Ta2Te2Se in Pm, no. 6 / DFT-r2SCAN (remark: doubtful: the cells may differ in a second way, such as a distortion that only some of them made, so their differences needn't come from the stated change) / ΔH_mix relative to Ta2Se3 (P21/m) and Ta2Te3 (P21/m) 11.02 meV atom⁻¹
HCoO2 in R-3m, no. 166, neutral hydrogen vacancy, 64-atom supercell / r2SCAN+rVV10 / total magnetic moment per cell 1 μ_B
HP2-silicon disulfide in P21/c, no. 14 / DFT-r2SCAN / E_f -0.77 eV atom⁻¹ [experiment: SiS2 (Ibam): formation enthalpy -250.6 kJ/mol (298 K)]
Ir3CoSi2 in Pmc21, (110) surface, 3.5 Å film / DFT-r2SCAN (remark: doubtful) / workfunction 4.92 eV